First-principles data

Calculations on a V_N–O complex near the Al₂O₃/GaN(0001) interface (depth 6.2 Å in the GaN, N-polar (000-1) face against Al₂O₃, interface 2) with HISS (remark: one site in one model; not checked against measurements) yield a passivation reaction energy (negative if exothermic) exchanging atoms with O2 molecules (Fermi level at mid-gap of GaN) of -5.63 eV and a passivation reaction energy (negative if exothermic) from H2O, releasing H2 (Fermi level at mid-gap of GaN) of -2.87 eV.

With r2SCAN, we obtain for a Si dangling bond (backed by three O) with added O near the interface of SiO2 on Si0.5Ge0.5(001) strained to Si (distance from interface 2 into the amorphous SiO₂: 3.2 Å) (remark: one site in one model; the site was built around H, so may be tight; a lower structure may be missing; the passivant also bonds to other atoms; not checked against measurements) a passivation reaction energy (negative if exothermic) exchanging atoms with O2 molecules (Fermi level at mid-gap of Si0.5Ge0.5) of -4.89 eV and a passivation reaction energy (negative if exothermic) from H2O, releasing H2 (Fermi level at mid-gap of Si0.5Ge0.5) of -2.41 eV.